First-principles data

U<sub>2</sub>Ir<sub>2</sub>Ga [P4/mbm, #127] was studied in MACE-MPA-0 (machine-learned potential), where its C44 equals 40.38 GPa, its maximum zone-centre phonon frequency ω<sub>max</sub> of the modelled cell equals 147.1 1/cm, its ν<sub>VRH</sub> equals 0.388, its polycrystalline longitudinal sound velocity equals 3.562 km/s, its transverse wave speed c<sub>T</sub> in a polycrystalline solid equals 1.522 km/s and its Debye temperature from elastic constants equals 188.6 K.